Computed values

The (N_i–Fe_Ga) defect complex in wurtzite gallium nitride (P63mc) (charge 0, spin 2, about Cs symmetry, nucleus: Ga with 4 N at 1.92 to 1.93 Å, 3.34 Å from the atom with the most spin, mean of 2 alike) was studied in PBEsol on HSE06 geometries (remark: the isotropic part lacks core polarization), where its Fermi contact term for ⁶⁹Ga equals 19.7 MHz and its b(⁶⁹Ga) (axial hf term, A∥ = a + 2b) equals 1.81 MHz.

Within transition-state theory on RPBE with r²SCAN+rVV10's prefactor, a boron adatom on copper (111) (remark: the same calculation in r2SCAN+rVV10 missed its lab check on barriers) is found to have a jump rate per path along the easiest diffusion direction at 25 °C of 2.3e+11 s⁻¹ and a jump rate per path along the easiest diffusion direction at 100 °C of 4.7e+11 s⁻¹.

Within binary-encounter-Bethe (BEB) theory on G0W0 levels//ωB97X-D3(BJ), gaseous MgPhCl (name: chloro(phenyl)magnesium) (remark: not checked against measurements) is found to have an electron kinetic energy at the ionisation cross-section peak (E_peak) of 66 eV.

Within HISS, the (H_i–F_O) defect complex in corundum (alumina) (spin-polarized, total moment 1 μB at charge state -1 and 0 μB at charge state -2, not the lowest-energy structure but a metastable one at charge state -1) (remark: one charge is never the lowest (negative U); it has rearranged away from the named sites; such values missed their lab check) is found to have a vertical excitation energy from the defect level to the CBM, initial charge state -2 of 3.88 eV and a photon energy of vertical emission on hole capture at charge -2, if radiative of 5.57 eV.

A freestanding (001) thin film (t = 0.55 nm) of zirconium disilicide (Cmcm) (3-atomic-layer film with current flowing along [1-10] at 300 K) was studied in RPBE on rescaled r²SCAN geometries (remark: not checked against measurements), where its width-normalized ballistic conductance equals 3.52 G₀/nm, its Sharvin conductance per unit cross section GSh/A equals 0.493 ×10¹⁵ S/m², its ballistic G/A as a fraction of the bulk value equals 2.13 and its relative conductivity σ/σ_bulk (constant-τ approximation, same τ for both) equals 2.56.

gaseous ZnO (name: zinc monoxide) was studied in G0W0@ωB97X-D3(BJ)//ωB97X-D3(BJ) (remark: spin-contaminated), where its ionization energy of occupied level 1, counted from the highest, degenerate levels grouped equals 8.8 eV.

Within PBEsol, diffusion of the interstitial C along the coincidence interface of Al3Sc(111) with Ti(0001) (matched at 1:4 surface cells, rotated by 0°, Ti strained by -1.6% and -1.6%) (remark: the same calculation in r2SCAN missed its lab check; an idealized interface; the defect probably lies lower away from the interface) is found to have a segregation energy referenced to the identical defect in bulk Al3Sc (negative values favor segregation) of -1.40 eV.

An ordered monolayer of the carboxylic acid C9H18O2 (R-COOH → RCOO* + ½ H2, R = octyl) on Pd(111) (clean surface) (Γ = 3.81 molecules nm⁻², 1/cell) was studied in BEEF-vdW on rev-vdW-DF2 geometries (remark: this kind of calculation missed its lab check; r2SCAN+rVV10's magnetism here may be an artefact; such changes were mostly too negative), where its change in work function after coating (Δφ) equals -1.00 eV.

N at a subsurface interstitial site of Al-terminated Al3Ti(110) (most favorable subsurface site in the 2.15–5 Å depth range for the most weakly adsorbed atom at a coverage of 5.7 N atoms per nm² (4 per supercell), the rest left on the surface) was studied in rev-vdW-DF2, where its lowest of the three vibrational frequencies of N (host atoms fixed) equals 300 cm-1, its vibrational wavenumber of N in the frozen host (intermediate mode of three) equals 504 cm-1 and its N vibrational frequency (highest of three modes, frozen lattice) equals 581 cm-1.

O2 on the (001) face of Al/Cu-terminated η2-CuAl in the b < c < a setting was studied in r²SCAN+rVV10//rev-vdW-DF2 (remark: the same calculation in rev-vdW-DF2 missed its lab check; some starts fell apart, so it may be short-lived), where its surface binding energy of the adsorbate, Eb (negative if bound) equals -3.30 eV and its E_form using H2O gas and H2 gas as references equals 1.67 eV.

The ligand transfer O* + Hacac → O-H* + acac*, which hands acac to a top Si atom (originally bonded to 4 O) on amorphous SiO2 with 1.4 free OH per nm² (1.45 nm² cell) was studied in RPBE//r²SCAN+rVV10 (remark: not checked against measurements; another Si also takes a fifth neighbour, which the equation doesn't show; one patch of a glass that a learned potential made; the site is in a strained three-membered ring; the surface is metastable, as it has a lower form), where its reaction energy from the separated reactants to the product, in the surface's lowest form found equals -0.57 eV.

Ti-for-Ru substitution at the CSL interface of RuAl(110) and 3C-SiC(111) (Si-terminated) (1 solute per 1.64 nm², 13:20 surface unit cell match, twist angle 16.1°, SiC strain 0.8% and -1.3%) was studied in r2SCAN (remark: not checked against measurements; an idealized interface, with no sites tried inside the SiC; the host has moments that may be an artifact), where its surface segregation energy of a substitutional solute from bulk RuAl onto the RuAl fracture surface (< 0 when bound) equals -0.90 eV.